formula, system, method, remark, barrier height referenced to the adsorbed state [eV]
α-cristobalite SiO2(101) with 4.9 single silanols per nm², "reaction O-Mo(NtBu)2(NMe2)* + H → O-Mo(NtBu)2* + HNMe2 (ligand's removal by a hydrogen atom; following O-H* + Mo(NtBu)2(NMe2)2 → O-Mo(NtBu)2(NMe2)* + HNMe2; the grafted Mo is bonded to one O of the surface), 1.63 nm² cell", rev-vdW-DF2//r²SCAN+rVV10, not checked against measurements; the surface has already gained unpaired spins, 0.25